Computed values

## unsupported 8-cation-layer (101) slab cleaved from ferroelectric o-ZrO<sub>2</sub> (Pca21), polar axis: c, cell: 1x2 (74 Å²), positive face: F⁻ added, negative face: F replaces O, 3 of each per cell
one-shot HSE06 on r2SCAN+rVV10 orbitals and geometries results
remark: this method missed its lab check; the k-mesh can miss a band edge
IE from the bulk valence band edge (P⁺ face): 8.51 eV
ionisation energy from the bulk band edge (polarisation's negative face): 7.32 eV

## a free-standing (010) film of 6 cation layers cut from polar orthorhombic (Pca21) Hf0.5Zr0.5O2, polar axis c, Hf and Zr in alternate planes, with 1 NH3 taken up on each face per 27 Å² cell
HSE06 on r2SCAN+rVV10 geometries results
remark: not checked against measurements; sensitive to the arrangement of H; the k-mesh can miss a band edge
mean IE of the two faces: 6.16 eV
depth of the conduction band minimum below the vacuum level, averaged over both faces: 0.79 eV
computed band-gap energy (counting any surface states): 5.38 eV